DFT results

α-cristobalite SiO$_{2}$(101) surface with a single-silanol density of 4.9 nm⁻², reaction O-SiH2Me* + O3 → O-SiH2(OOOMe)* (oxidant's insertion; following O-H* + SiH3Me → O-SiH2Me* + H2; the grafted Si is bonded to one O of the surface), in-plane supercell area 1.63 nm²; r2SCAN+rVV10 (remark: not checked against measurements; a lower path may exist; one determinant describes ozone poorly); activation barrier (from the adsorbed state): 0.71 eV; transition-state energy (relative to the separated reactants): 0.38 eV; reverse barrier: 3.43 eV; overall barrier (largest rise from any state to a later one): 0.71 eV